Computed values

A neutral Cd vacancy (V$_{Cd}$) (next to 4 Te) in orthorhombic Cd$_6$STe$_5$ [No. 21] (24-site supercell) was studied in SCAN (remark: doubtful: the moment doesn't fit the electron count, so bands are partly filled on this k-mesh), where its total magnetic moment per cell equals 1.222 μ_B and its largest atomic spin magnetic moment equals 0.159 μ_B. Within r²SCAN, a neutral Al vacancy (5-fold site) in SrAgAl6 [P4/mmm] (32-atom cell) is found to have an average DOS within approximately ±0.4 eV of the Fermi level of 0.264 states/eV per atom. Substitutional B on the N site (B$_{N}$) (next to 1 Hf, 4 Nb and 1 Ti) in tetragonal HfTi$_2$NbN$_4$ [No. 99] (1 out of 16) was studied in r²SCAN (remark: doubtful), where its substitutional energy equals 1.21 eV. Within r2SCAN+D3(BJ)-ATM, V$_2$CGe MAX phase is found to have a volume of 11.6 Å^3/atom. Substitutional Zr on the Ti site (Zr$_{Ti}$) (14-fold site) in trigonal HfTi$_3$Al$_2$ [No. 164] (16.7% Zr substitution) was studied in r²SCAN, where its average DOS within approximately ±0.4 eV of the Fermi level equals 0.899 states/eV per atom. Within PBEsol, PbSn4SeTe4 [I4/mmm] (remark: without LO-TO splitting) is found to have a highest optical phonon frequency at Γ of 118 cm-1. tetragonal YPt$_3$P(100) surface [No. 107] (d$_{slab}$ = 7.9 Å) was studied in r²SCAN, where its average nearest-neighbour interatomic distance equals 2.399 Å, its z$_{max}$ − z$_{min}$ of the slab's atomic positions equals 6.565 Å and its shortest interatomic contact equals 2.237 Å. Within GFN1-xTB (tight binding), triclinic SnGe$_4$CSi$_2$ [No. 1] is found to have a speed of sound (longitudinal, polycrystalline) of 5.383 km s⁻¹, a S-wave velocity of the polycrystalline material of 2.868 km s⁻¹ and a Debye temperature derived from elastic moduli of 348.2 K. Within r²SCAN, orthorhombic CoNi$_3$Cu$_4$ [No. 35] is found to have an average DOS within approximately ±0.4 eV of the Fermi level of 0.851 states/eV per atom, a spin polarization around the Fermi energy of -57.04 % and a largest atomic spin magnetic moment of 1.962 μ_B. tetragonal In$_5$AsSb$_4$(100) surface [No. 82] (d$_{slab}$ = 10.2 Å) was studied in r²SCAN (remark: doubtful: the cells may differ in a second way, such as a distortion that only some of them made, so their differences needn't come from the stated change), where its theoretical minimum vertical band gap equals 1.113 eV. Ge substituting for Bi (next to 6 Hf) in Hf3TiBi2P2 [P3m1] (1 in 8) was studied in rev-vdW-DF2 (remark: doubtful: it includes the strain energy of another functional's geometry), where its substitutional energy equals -0.34 eV. Within MACE-MPA-0 (machine-learned potential), Co4Pt5Ni [P4/mmm] (remark: without LO-TO splitting) is found to have a highest optical phonon frequency at Γ of 224 cm-1. Within r²SCAN, tetragonal Cs$_2$SrCdAs$_2$ [No. 115] is found to have a cell parameter a of 5.016 Å and a c-axis lattice parameter of 8.567 Å. trigonal RhCu$_2$Al$_3$ [No. 164] was studied in PET-OMat-S (machine-learned potential), where its frequency of the lowest Γ-point optical mode (negative values denote imaginary frequencies) equals 104.0 cm-1. B substituting for C in Sr2IrAuC [P4/mmm] (1 in 6) was studied in HSE06, where its average DOS within approximately ±0.4 eV of the Fermi level equals 0.282 states/eV per atom. cubic MgYPdAg(110) surface [No. 216] (d$_{slab}$ = 21.6 Å) was studied in r²SCAN, where its γ$_{surf}$ equals 1.01 J/m². Within r²SCAN, a neutral Ge interstitial in Sn6Ge9Si [Cm] (32-atom cell, from the pure elements) is found to have a ΔE$_f$ of 2.61 eV. Within r²SCAN, substitutional Pb on the As site (Pb$_{As}$) (site 4 of 4) in tetragonal Hf$_2$Zr$_2$Ni$_3$As$_8$ [No. 115] (12.5% Pb substitution) is found to have a cell parameter a of 3.872 Å, a c-axis lattice parameter of 17.66 Å, an average bond length at the dopant site (4 nearest neighbors) of 2.609 Å and a lattice volume change on a per-atom basis of 4.614 %. The neutral Hf self-interstitial (Hf$_{i}$) in monoclinic Hf$_6$N$_5$ [No. 12] (N-rich case, periodic cell with 33 atoms) was studied in r²SCAN, where its ΔE$_f$ equals 14.36 eV. Sn substituting for Si (site 3 of 8) in Si8CGe7 [Pm] (1 in 16) was studied in r²SCAN, where its substitutional energy equals 0.90 eV. Within AM05, substitutional Cd on the Zn site (Cd$_{Zn}$) in tetragonal VNi$_2$Zn [No. 123] (1 out of 8) is found to have an average DOS within approximately ±0.4 eV of the Fermi level of 0.740 states/eV per atom. The (010) surface of In2AlSb3 [Imm2] (20.3 Å film) was studied in PET-MAD-S 1.6 (machine-learned potential), where its γ$_{surf}$ equals 0.46 J/m². triclinic Pt$_5$Cu$_3$ [No. 1] was studied in HSE12, where its average DOS within approximately ±0.4 eV of the Fermi level equals 0.476 states/eV per atom. Al8P5Bi3 [Pm] was studied in PBEsol, where its bulk modulus B equals 64 GPa. Within r²SCAN, Mn substituting for Mg in Mg3Pd2AuGa3 [P-62m] (1 in 9) is found to have a cell parameter a of 7.362 Å, a c-axis lattice parameter of 3.186 Å, an average bond length at the dopant site (13 nearest neighbors) of 2.909 Å and a lattice volume change on a per-atom basis of -0.754 %. Within r²SCAN, Si substituting for As (site 2 of 2) in B5P2As2Sb [R3m] (1 in 6) is found to have a theoretical maximum gap around the Fermi energy of 0.685 eV and a theoretical energy separation between the highest filled and lowest empty states of 0.000 eV. trigonal Ba$_3$Ta$_2$TiO$_9$ [No. 164] was studied in r²SCAN, where its average DOS within approximately ±0.4 eV of the Fermi level equals 0.252 states/eV per atom. rhombohedral La$_2$NiTiO$_6$(11$\bar{2}$0) surface [No. 148] (d$_{slab}$ = 11.1 Å) was studied in HSE06 (remark: not the ground state), where its E$_{vac}$ − E$_{VBM}$ equals 6.41 eV. Within vdW-DF3-opt2, substitutional Hg on the Zn site (Hg$_{Zn}$) in tetragonal CaZnIn$_5$ [No. 123] (1 out of 4) is found to have an average DOS within approximately ±0.4 eV of the Fermi level of 0.433 states/eV per atom. Within HSE06, a neutral Zr vacancy (V$_{Zr}$) in orthorhombic Zr$_2$Co$_2$Al [No. 71] (30-site supercell) is found to have an average DOS within approximately ±0.4 eV of the Fermi level of 0.524 states/eV per atom. monoclinic Ag$_2$HgGeS$_3$Se(010) surface [No. 8] (d$_{slab}$ = 4.0 Å) was studied in PBEsol, where its γ$_{surf}$ equals 0.42 J/m². Within r2SCAN+SOC, substitutional In on the Hg site (In$_{Hg}$) in tetragonal AgHg$_2$AlSe$_4$ [No. 121] (1 out of 8) (remark: doubtful: it includes the strain energy of another functional's geometry) is found to have a substitutional energy of -0.23 eV.